Task: estimate the r2SCAN+rVV10 result for SiSe2 (space group Pna21).
Answer: mass per unit volume 4.07 g/cm^3, energy relative to competing phases 33 meV atom⁻¹ and atomisation energy per atom 3.88 eV per atom
When SiSe2 (Ibam) is measured, the density is 3.65 g/cm³. When SiSe2 (phase not stated) is measured, the cohesive energy is 3.61 eV per atom (heats of formation).

Q: What does r2SCAN+rVV10 give for Ba$_{10}$Te$_{8}$I$_{9}$Cl$_{3}$ (space group P4)?
A: The calculated Kane parameter E$_{p}$ for the transition across the lowest direct bandgap is 2.95 eV.

Task: estimate the DFT-r2SCAN result for lithium metasilicate (space group Cmc2$_{1}$).
Answer: magnetization M 0.00 μ_B/atom

Q: What does r2SCAN+rVV10, for the best-conducting or the mean polarisation give for CdI2-type hafnium ditelluride?
A: The ħω at interband Im ε = 1 (best-conducting or mean polarization) is 0.86 eV.

Q: What does DFT-r2SCAN give for Ti$_{3}$CuC$_{2}$ (space group P$\bar{3}$m1)?
A: The mass per unit volume is 5.34 g/cm^3, the energy relative to competing phases is 77 meV atom⁻¹, the atomisation energy per atom is 6.21 eV per atom and the DOS at E$_{F}$ is 0.56 per eV per atom.

Task: estimate the DFT-r2SCAN result for CaSnAs (space group P4/nmm).
Answer: ρ(300 K) 32.5 micro-ohm cm

Task: estimate the DFT-HSE06 result for stannous tungstate (space group P2/c).
Answer: magnetization M 0.00 μ_B/atom

Q: What does DFT-r2SCAN give for Ir$_{3}$PtB (space group P3m1)?
A: The mass per unit volume is 19.93 g/cm^3, the atomisation energy per atom is 6.67 eV per atom and the DOS at E$_{F}$ is 0.76 per eV per atom.

Q: What does DFT-r2SCAN give for ZnBe3Se4 (space group P-43m)?
A: The mass per unit volume is 4.57 g/cm^3, the energy relative to competing phases is 25 meV atom⁻¹ and the atomisation energy per atom is 3.76 eV per atom.

Task: estimate the an independent-particle absorption spectrum (r2SCAN, shifted to HSE06's gap) result for LiAlC (space group R$\bar{3}$m).
Answer: ε$_{∞}$ (IPA) 6.28, zero-frequency birefringence at the independent-particle level 0.037, static refractive index in the independent-particle approximation 2.51, polarization-dependent absorption edge shift 0.63 eV and calculated absorption onset offset E$_{onset}$ − E$_{g}$ 1.17 eV

Task: estimate the DFT-HSE06 result for AgMgScBr6 (space group P312).
Answer: calculated electronic band gap 3.68 eV

Task: estimate the DFT-r2SCAN result for Ca3AlN3 (space group P21/c) (remark: without LO-TO splitting).
Answer: highest-frequency Γ mode without LO–TO splitting 705 1/cm

Task: estimate the DFT-r2SCAN result for CuScSnS$_{3}$ (space group Cmc2$_{1}$) (remark: without LO-TO splitting).
Answer: highest-frequency Γ mode without LO–TO splitting 328 1/cm

Q: What does DFT-PBE give for SrPtN (space group P4/mmm) (wavelength: 633, thickness: 10)?
A: The b* color value (+ yellow, − blue) is 2, the C* is 4, the solar-weighted absorptance of a planar surface is 53 %, the luminous transmittance T$_{lum}$ at a film thickness of 10 nm is 70 % and the hyperbolic bandwidth is 2.22 eV.

Task: estimate the r2SCAN+rVV10 result for Tb$_{3}$InSb$_{4}$ (space group Pm$\bar{3}$m).
Answer: mass per unit volume 7.52 g/cm^3, energy relative to competing phases 118 meV atom⁻¹ and DOS at E$_{F}$ 0.28 per eV per atom

Q: What does DFT-r2SCAN give for BaHBr (space group P4/nmm)?
A: The highest zone-centre vibrational wavenumber excluding the longitudinal-optical (LO) shift is 858 1/cm, the frequency of the most intense IR-active mode is 703 1/cm, the IR intensity ratio I$_{max}$/ΣI is 68 %, the I$_{IR}$ of the most intense line is 2384 km/mol per formula unit and the total IR intensity per unit volume is 45.68 km/mol per Å³.

Task: estimate the DFT-HSE06 result for Bi4SnSe7 (space group P-3m1).
Answer: calculated E$_{g}$^dir 0.74 eV

Q: What does r2SCAN with independent particles and HSE06's gap give for CaAsS$_{3}$ (space group P2$_{1}$/c)?
A: The ε$_{∞}$ (IPA) is 5.71, the Abbe number is 12.5, the polarization-dependent absorption edge shift is 0.10 eV, the theoretical maximum solar cell efficiency for a film 500 nm thick is 2.0 % and the linear absorption coefficient at a wavelength of 589 nm is 0.00 per μm.

Task: estimate the r2SCAN, averaged at 300 K result for SrMgSi (space group Pnma).
Answer: average hole effective mass 0.41 mₑ

Task: estimate the DFT-r2SCAN result for ZrBeB (space group I4$_{1}$md).
Answer: formation enthalpy -0.62 eV per atom

Task: estimate the r2SCAN+rVV10 result for BiCrS3 (space group R3c).
Answer: m*$_{DOS}$,e 1.69 mₑ, lightest principal electron mass 0.84 mₑ, heaviest principal electron mass 0.90 mₑ, CB to CB+1 separation ΔE at the CBM k-point 0.44 eV, DOS effective mass m$_{d}$* for holes 1.41 mₑ and hole effective mass in the lightest direction 0.71 mₑ

Q: What does DFT-HSE06 give for BaCu4S3 (space group Cmcm)?
A: The calculated E$_{g}$^dir is 1.91 eV.

Q: What does DFT-r2SCAN give for MgPtTe (space group F$\bar{4}$3m)?
A: The minimum over directions of the r2SCAN phonon-limited resistivity ρ at 300 K is 42.54 micro-ohm cm, the resistivity anisotropy ρ$_{max}$/ρ$_{min}$ (r2SCAN) is 1, the phonon-limited resistivity at 77 K from the Ziman formula (r2SCAN) is 8.22 micro-ohm cm, the temperature coefficient of the phonon-limited resistivity at 300 K in r2SCAN is 0.35 % per K, the r2SCAN Drude scattering time τ at 300 K is 18.7 fs and the Drude plasma frequency calculated with r2SCAN is 2.48 eV.

Q: What does DFT-r2SCAN give for K$_{2}$TeOF$_{4}$ (space group C2/c)?
A: The magnetization M is 0.00 μ_B/atom.

Q: What does r2SCAN+rVV10 give for GeSb$_{4}$Te$_{4}$ (space group P$\bar{3}$m1)?
A: The mass per unit volume is 6.40 g/cm^3, the energy relative to competing phases is 23 meV atom⁻¹, the atomisation energy per atom is 2.88 eV per atom and the DOS at E$_{F}$ is 0.03 per eV per atom.
In experiments on GeSb4Te4 (trigonal), the density is 6.507 g/cm³ (calculated from X-ray cell).

Task: estimate the DFT-HSE06 result for LiGeBr$_{3}$ (space group R$\bar{3}$).
Answer: calculated E$_{g}$^dir 3.82 eV

Q: What does DFT-r2SCAN give for Li$_{3}$Ir (space group P6/mmm)?
A: The calculated electronic band gap is 0.00 eV.

Q: What does DFT-r2SCAN give for caesium niobate (space group P2$_{1}$/c)?
A: The calculated Kane parameter E$_{p}$ for the transition across the lowest direct bandgap is 0.06 eV.

Task: estimate the a relaxation time of 10 fs in r2SCAN with spin-orbit coupling result for Tl2PtCl6 (space group Fm-3m) (temperature: 600, doping: 21).
Answer: maximum n-type power factor at 600 K (τ = 10 fs) 23.5 μW/(cm K²) and maximum p-type power factor at 600 K (τ = 10 fs) 40.6 μW/(cm K²)

Task: estimate the the Bethe-Salpeter equation (on r2SCAN's bands, from G0W0's gap) result for Cs$_{3}$VO$_{3}$Se (space group R3c).
Answer: calculated energy of the lowest optically active exciton (with E$_{g}$ from G0W0) 3.80 eV

Q: What does r2SCAN with independent particles and HSE06's gap give for cesium hexafluoroarsenate (space group R$\bar{3}$) (gap: HSE06, wavelength: 150, thickness: 500)?
A: The ε$_{∞}$ (IPA) is 2.03.

Task: estimate the r2SCAN+rVV10 result for Lu$_{2}$BiCl$_{2}$ (space group P$\bar{3}$m1).
Answer: calculated electronic band gap 0.00 eV